Formula	Case	Method	Remark	Result
N replacing O, plus added H, near the interface of an amorphous Al₂O₃ layer on amorphous InGa₃Zn₂O₈	a-InGa₃Zn₂O₈ side of interface 1, d = 2.5 Å	HISS	one site in one model; the passivant doesn't stay bonded at the defect; includes a wider rearrangement of the stack; an unsure charge correction; the same calculation in HSE06 missed its lab check	transition level above valence band of amorphous InGa3Zn2O8 (+6/0) 2.66 eV; transition level above valence band of amorphous InGa3Zn2O8 (+5/0) 2.63 eV
near-interface N_O in an a-HfO₂/a-InGa₃Zn₂O₈ stack	a-InGa₃Zn₂O₈ side, 0.6 Å from interface 1, local coordination 1 Ga + 1 Hf + 1 Zn	TASK	one site in one model; the glass itself may hold the carrier; includes a wider rearrangement of the stack; not converged with the cell's size; the same calculation in HSE06 missed its lab check	transition level above valence band of amorphous InGa3Zn2O8 (+2/+1) 1.97 eV; transition level above valence band of amorphous InGa3Zn2O8 (+1/-1) 1.78 eV